DFT results

When Ta diffusion along the coincidence interface of Rh(111) with Ti-terminated TiN(111) (matched at 16:13 surface cells, rotated by 13.9°, TiN strained by -0.4% and -0.4%) is calculated with r²SCAN (remark: this method missed its lab check; an idealized interface; metastable, as the host can rebuild around the defect), the migration energy of the Ta–vacancy pair on Rh sites along [-101] is 1.99 eV and the migration energy of the Ta–vacancy pair on Rh sites along [1-21] is 1.99 eV.
We ran r2SCAN with semicore states on an In atom (bonded to 5 O at 2.04 to 2.17 Å) (the lower in coupling of 2 such) in a-InZnO (In:Zn = 2:1) (defect-free quenched configuration #6) (remark: such values missed their lab check, which had only other elements; a learned potential made the glass) and found that its indium-115 quadrupolar coupling C_Q is -216 MHz.